| crystal | space group | case | method | remark | electron effective mass [m_e] |
|---|---|---|---|---|---|
| Ca2TiSiO6 | Fm-3m | +4.5% biaxial strain in the (001) plane, other dimensions held | r2SCAN+D3(BJ) | - | 1.28 |
| cubic O3PbTi | - | - | GLLB-SC | doubtful | 0.87 |
| C2HfSi | P63mc, hexagonal | - | optB86b-vdW | - | 0.51 |
| MoS8W3 | Imm2, orthorhombic | biaxially strained by -3% in the (010) plane | DFT-LDA | doubtful | 0.41 |